Computed values

Formula; Symmetry; System; Functional; Remark; Result
monoclinic C2 Hf1 N2 Nb3; Cm, #8; C_N[0] (next to 2 Hf and 4 Nb), 32-atom cell; mBEEF; -; density of states within about 0.4 eV of the Fermi level 0.348 states/eV per atom
Al1 Ni2 Pt6; -; thin (001)-oriented layer, about 8 Å thick (on the ordered crystal's own axes), with Pd for the outermost Pt; PBEsol+SOC; -; "density of states within about 0.2 eV of the Fermi level 1.295 states/eV per atom; largest spin moment on one atom 0.251 μB; largest orbital moment on one atom, in size 0.019 μB"
rhombohedral Ag1 Pd2 Y4; R-3m, #166; -; PET-OMat-S (machine-learned potential); -; volume 25.0 Å³/atom
hexagonal Mo2 P3; P-6m2, #187; v_P[0] (4-fold site), 35-atom cell, P-rich; DFT (LDA); doubtful: it includes the strain energy of another functional's geometry; defect formation energy 3.65 eV
trigonal ordered Sc0.5In0.5N; P3m1, #156; -; N12; -; calculated smallest direct gap 1.293 eV
monoclinic Fe1 Mn4 Ni5; C2/m, #12; v_Mn[0] (next to 2 Fe, 4 Mn and 8 Ni), 30-atom cell; DFT (r2SCAN); -; "density of states within about 0.4 eV of the Fermi level 0.625 states/eV per atom; spin polarisation near the Fermi level -54.15 %; net spin moment of the cell 63.63 μB; largest spin moment on one atom 3.795 μB"
Ga5Al2As4Sb3; P1; neutral Sb-on-Ga antisite (site 5 of 5), 42-atom cell, from the pure elements; MACE-MPA-0 (machine-learned potential); -; defect formation energy 1.39 eV
tetragonal As4 Ni4 Ti3; I-42m, #121; P_As (site 2 of 2), 1 in 12; hybrid DFT (HSE06); -; "calculated widest gap near the Fermi level 1.099 eV; calculated gap between filled and empty levels 1.099 eV"
orthorhombic Ag2 Hg1 I2 S1; Cmc2_1, #36; -; PBEsol+D3(BJ); doubtful: it includes the strain energy of another functional's geometry; energy of formation -0.33 eV/atom
BeZnGe2As4; I-42m; (100) surface, 8.3 Å film; DFT (r2SCAN); -; work function 4.67 eV
orthorhombic Pd3 Pt4; Immm, #71; -; SOGGA; -; density of states within about 0.4 eV of the Fermi level 1.626 states/eV per atom
tetragonal Ba1 Cu5 P2 Pd1; P4/mmm, #123; -; DFT (r2SCAN); -; "lattice constant a 4.157 Å; lattice constant c 8.624 Å"
rhombohedral H1 Nb1 S2; R3m, #160; nanosheet, 1 layer; HSE06+D3; -; ionization energy 7.20 eV
cubic Ir1 Mg1 Sc1 Zr1 (110) surface; F-43m, #216; 9.4 Å film; r2SCAN+D3(BJ)-ATM; -; surface energy 1.47 J/m2
rhombohedral As4 Ga7 P3; R3, #146; Cd_Ga (site 3 of 3), 1 in 14; PBEsol+D3(BJ); -; substitution energy 1.43 eV
tetragonal ordered Ba0.5Ca0.5Te2; P4/nbm, #125; -; PET-MAD-S 1.6 (machine-learned potential); -; bulk modulus 34 GPa